Calculated properties

- Ni2Al2Si3 in No. 139: r2SCAN atomic volume 14.2 A^3/atom
- KYGeS4 in No. 11: r2SCAN+rVV10 atomic volume 24.7 A^3/atom
- CsK(ClO4)2 in P4: HSE06 calculated energy gap 7.35 eV
- SrCaZn4N4 in P-3m1: r2SCAN high-frequency dielectric constant ε_∞ (r2SCAN) 7.16
- Na2CrMoS4 in P2/m: r2SCAN heat of formation -1.13 eV per atom
- Si2(CN2)N2 in No. 41: PBE density ρ 2.17 g/cm3, energy relative to the most stable decomposition products 77 meV atom⁻¹, crystal binding energy relative to isolated atoms 6.07 eV per atom
- AgBaGdTe3 in Cmcm: r2SCAN net magnetization 0.00 μB/atom
- KCu3O2 in No. 164: r2SCAN atomic volume 18.2 A^3/atom